Simulation summary

TASK gives Al vacancy close to the Al$_{0.25}$Ga$_{0.75}$N(0001)/Al$_{2}$O$_{3}$ interface (depth 4.1 Å in Al$_{0.25}$Ga$_{0.75}$N, interface 2 = N-polar (000-1) Al$_{0.25}$Ga$_{0.75}$N meeting Al$_{2}$O$_{3}$, 4 N nearest neighbours) (remark: one site in one model; one charge is only metastable; the defect moves or rebonds away from this site; not converged with the cell's size; the same calculation in HSE06 missed its lab check) a transition level above valence band of Al0.25Ga0.75N (+4/+3) of -0.22 eV. HISS gives an Al vacancy near the interface of SiO2 on the polar faces of Al0.25Ga0.75N (5.9 Å into the Al0.25Ga0.75N from interface 1, the metal face, (0001), of Al0.25Ga0.75N against SiO2, at a site bonded to 4 N) (remark: one site in one model; the defect moves or rebonds away from this site; includes a wider rearrangement of the stack; not converged with the cell's size; an unsure charge correction; the same calculation in HSE06 missed its lab check) a transition level above valence band of Al0.25Ga0.75N (+4/+3) of 0.63 eV. HSE gives an Al vacancy near the interface of Si3N4 on the polar faces of Al0.25Ga0.75N (5.8 Å into the Al0.25Ga0.75N from interface 1, the metal face, (0001), of Al0.25Ga0.75N against Si3N4, at a site bonded to 4 N) (remark: one site in one model; the defect moves or rebonds away from this site; this method missed its lab check) a transition level above valence band of Al0.25Ga0.75N (+4/+3) of 0.10 eV, a transition level below conduction band of Al0.25Ga0.75N (+4/+3) of 3.62 eV, a transition level above valence band of amorphous Si3N4 (+4/+3) of -0.73 eV, a transition level below conduction band of amorphous Si3N4 (+4/+3) of 5.17 eV, a transition level above valence band of Al0.25Ga0.75N (+3/0) of 1.09 eV and a transition level below conduction band of Al0.25Ga0.75N (+3/0) of 2.64 eV.